Simulation summary

Task: estimate the HSE06 result for a pair made of an O-site vacancy and a Zr-site vacancy in monoclinic ZrO$_{2}$ (charge -1, spin 1/2, on the O site with 3 Zr at a mean 2.09 Å, about C1 symmetry, nucleus: Zr with 7 O at 2.04 to 2.28 Å, 4.55 Å from the atom with the most spin) (remark: this charge is never the stable one).
Answer: ⁹¹Zr nuclear quadrupole coupling constant (NQCC) -23.6 MHz, asymmetry parameter η 0.05 and spin-up minus spin-down electron count in the atom's Voronoi cell 0.000 electrons